Calculated properties

monolayer SnSe$_{2}$ supported by a polar CuBiP$_{2}$Se$_{6}$ monolayer, SnSe$_{2}$(√3×√3)/polar layer(1×1), interlayer twist 30°, polar layer strained to commensurability, its Cu-free face at the interface, its dipole away from the interface | HSE06 on r2SCAN+rVV10 geometries (remark: not checked against measurements) | valence band offset (SnSe2's edge minus the polar layer's) -0.159 eV | valence band edge of SnSe2 relative to the vacuum below the polar layer -6.198 eV | conduction band offset (SnSe2's edge minus the polar layer's) -0.702 eV | conduction band edge of SnSe2 relative to the vacuum below the polar layer -4.687 eV
monolayer GaSe-type AlSe on a polar monolayer of α-In2Se3-type Ga2Se3, 1×1 on 1×1 cells, the polar layer strained to fit, the polar layer's dipole away from GaSe-type AlSe, which lies on its sixfold side | optB86b-vdW (remark: not checked against measurements) | valence band offset (GaSe-type AlSe's edge minus the polar layer's) 0.064 eV | valence band edge of GaSe-type AlSe relative to the vacuum below the polar layer -4.839 eV | conduction band offset (GaSe-type AlSe's edge minus the polar layer's) 0.939 eV | conduction band edge of GaSe-type AlSe relative to the vacuum below the polar layer -2.925 eV
monolayer SnS2 on a polar monolayer of CuGaP2Se6, √3×√3 on 1×1 cells, rotated by 30°, the polar layer strained to fit, the polar layer's dipole away from SnS2, which lies on its side without the Cu | optB86b-vdW (remark: not checked against measurements) | valence band offset (SnS2's edge minus the polar layer's) -0.905 eV | valence band edge of SnS2 relative to the vacuum below the polar layer -6.422 eV | conduction band offset (SnS2's edge minus the polar layer's) -0.109 eV | conduction band edge of SnS2 relative to the vacuum below the polar layer -4.861 eV